Calculated properties

BEEF-vdW on rescaled rev-vdW-DF2 geometries predicts that O diffusing outward at the Rh(100) surface (1.7 O atoms/nm², from the lowest-energy site at a depth of 2.15–4.3 Å to the lowest-energy site within 2.15 Å below the surface) (remark: not checked against measurements; the saddle leads to a state with a displaced host atom; not the effective barrier, as the route passes a lower minimum that would trap the atom) has a saddle-point energy relative to the initial site, ZPE not included of 1.26 eV.
rev-vdW-DF2 gives S diffusion into the stepped Ir(211) surface (1.4 × 10¹⁴ S atoms/cm², migration from the most favorable site no deeper than 2.15 Å to the most favorable one 2.15–4.3 Å deep) (remark: not checked against measurements; a host atom moved far off its site; the saddle leads to a state with a displaced host atom; not the effective barrier, as the route passes a lower minimum that would trap the atom) a saddle-point energy relative to the initial site, ZPE not included of 3.20 eV.
RPBE on rescaled rev-vdW-DF2 geometries gives F ingress at the Si-terminated (111) face of NiSi<sub>2</sub> (5 F adatoms per cell (9.8 per nm²), the least tightly bound one going from its lowest-energy absorbed state up to 2.58 Å deep to the lowest-energy one 2.58–5.16 Å deep, the rest staying on the surface) (remark: not checked against measurements; a whole plane shifted sideways, so it may depend on the slab's size; not the effective barrier, as the route passes a lower minimum that would trap the atom) a saddle-point energy relative to the initial site, ZPE not included of 1.83 eV.
rev-vdW-DF2 gives inward diffusion of O at γ-TiAl(110) terminated by Al (indices of the four-atom cell, the most weakly bound atom of an adsorbed layer of 4.4 O atoms/nm² (3 per cell), with the others left on the surface, from its most stable site up to 2.15 Å deep to that 2.15 to 5 Å deep) (remark: not checked against measurements; the shallow and deep sites lie at nearly one depth; not the effective barrier, as the route passes a lower minimum that would trap the atom) a saddle-point energy relative to the initial site, ZPE not included of 1.03 eV.
r2SCAN+rVV10 on rescaled rev-vdW-DF2 geometries gives S in-diffusion at the Si-terminated (011) surface of MnP-type RhSi (axes b < a < c, 1.3 S atoms/nm², from its most stable site up to 2.15 Å deep to that 2.15 to 4.3 Å deep) (remark: not checked against measurements; metastable, as a structure with a displaced host atom lies over 1 eV lower; a whole plane shifted sideways, so it may depend on the slab's size; a lower route may have been missed; the saddle leads to a state with a displaced host atom; not the effective barrier, as the route passes a lower minimum that would trap the atom) a saddle-point energy relative to the initial site, ZPE not included of 1.81 eV.
RPBE on rescaled rev-vdW-DF2 geometries gives S ingress at the Si-terminated (10-12) face of TaSi<sub>2</sub> (1.0 × 10¹⁴ S atoms/cm², migration from the most favorable site no deeper than 2.15 Å to the most favorable one 2.15–4.3 Å deep) (remark: not checked against measurements; a host atom moved far off its site; metastable, as a structure with a displaced host atom lies over 1 eV lower; the saddle leads to a state with a displaced host atom; not the effective barrier, as the route passes a lower minimum that would trap the atom) a saddle-point energy relative to the initial site, ZPE not included of 1.08 eV.
RPBE on rescaled rev-vdW-DF2 geometries predicts that P diffusion toward the bulk at the Si/Ti-terminated (131) face of TiSi<sub>2</sub> in the C54 phase (axes a < b < c, 1.4 P atoms/nm², from its most stable site up to 2.15 Å deep to that 2.15 to 4.3 Å deep) (remark: not checked against measurements; a host atom moved far off its site; metastable, as a structure with a displaced host atom lies over 1 eV lower; the saddle leads to a state with a displaced host atom; not the effective barrier, as the route passes a lower minimum that would trap the atom) has a saddle-point energy relative to the initial site, ZPE not included of 0.41 eV.
r2SCAN+rVV10 on rescaled rev-vdW-DF2 geometries gives outward diffusion of P at the Ni-terminated δ-Ni2Si(100) surface (axes b < a < c, 1.9 P atoms/nm², from its most stable site up to 2.15 Å deep to that on the surface) (remark: not checked against measurements; a host atom moved far off its site; the highest saddle may be that of a move along the surface; the saddle leads to a state with a displaced host atom; not the effective barrier, as the route passes a lower minimum that would trap the atom) a saddle-point energy relative to the initial site, ZPE not included of 0.49 eV.
RPBE on rescaled rev-vdW-DF2 geometries gives inward diffusion of O at the Al/Co-terminated CoAl(110) surface (the most weakly bound atom of an adsorbed layer of 4.4 O atoms/nm² (3 per cell), with the others left on the surface, from its most stable site up to 2.15 Å deep to that 2.15 to 4.3 Å deep) (remark: not checked against measurements; not the effective barrier, as the route passes a lower minimum that would trap the atom) a saddle-point energy relative to the initial site, ZPE not included of 1.36 eV.
r2SCAN+rVV10 on rescaled rev-vdW-DF2 geometries gives P diffusion into the Al/Sc-terminated Al<sub>3</sub>Sc(111) surface (1.1 × 10¹⁴ P atoms/cm², migration from the most favorable site no deeper than 2.15 Å to the most favorable one 2.15–4.3 Å deep) (remark: not checked against measurements; a host atom moved far off its site; metastable, as a structure with a displaced host atom lies over 1 eV lower; the saddle leads to a state with a displaced host atom; not the effective barrier, as the route passes a lower minimum that would trap the atom) a saddle-point energy relative to the initial site, ZPE not included of 1.28 eV.
r2SCAN+rVV10 on rescaled rev-vdW-DF2 geometries predicts that inward diffusion of Si at the Pd(111) surface (1.7 Si atoms/nm², from its most stable site on the surface to that 2.15 to 4.3 Å deep) (remark: not checked against measurements; the saddle leads to a state with a displaced host atom; not the effective barrier, as the route passes a lower minimum that would trap the atom) has a saddle-point energy relative to the initial site, ZPE not included of 0.95 eV.
rev-vdW-DF2 predicts that outward diffusion of H at the Al-terminated θ-CuAl2(001) surface (the most weakly bound atom of an adsorbed layer of 9.6 H atoms/nm² (7 per cell), with the others left on the surface, from its most stable site 2.15 to 5 Å deep to that up to 2.15 Å deep) (remark: not checked against measurements; a lower minimum on the inner side makes the barrier from there higher; the saddle leads to a state with another adatom moved; not the effective barrier, as the route passes a lower minimum that would trap the atom) has a saddle-point energy relative to the initial site, ZPE not included of 0.42 eV.
RPBE on rescaled rev-vdW-DF2 geometries predicts that outward diffusion of F at the Si-terminated hexagonal MoSi2(10-11) surface (the most weakly bound atom of an adsorbed layer of 9.8 F atoms/nm² (7 per cell), with the others left on the surface, from its most stable site up to 2.15 Å deep to that on the surface) (remark: not checked against measurements; a whole plane shifted sideways, so it may depend on the slab's size; the saddle leads to a state with another adatom moved; not the effective barrier, as the route passes a lower minimum that would trap the atom) has a saddle-point energy relative to the initial site, ZPE not included of 0.09 eV.
RPBE on rescaled rev-vdW-DF2 geometries gives migration of the P atom from a deeper site toward the Al-terminated (100) surface of RuAl (1.4 P atoms/nm², from the most stable site 2.15–4.3 Å below the surface to the most stable surface site) (remark: not checked against measurements; metastable, as a structure with a displaced host atom lies over 1 eV lower; the saddle leads to a state with a displaced host atom; not the effective barrier, as the route passes a lower minimum that would trap the atom) a saddle-point energy relative to the initial site, ZPE not included of 0.08 eV.
BEEF-vdW on rescaled rev-vdW-DF2 geometries gives migration of the N atom from a deeper site toward the Al-terminated (100) surface of NiAl (initial state: most stable site 2.15–4.3 Å deep, final state: most stable subsurface site down to 2.15 Å, moving atom: the most weakly adsorbed of 7 N per cell (10.6 nm⁻²), others remain adsorbed) (remark: not checked against measurements; not the effective barrier, as the route passes a lower minimum that would trap the atom) a saddle-point energy relative to the initial site, ZPE not included of 2.78 eV.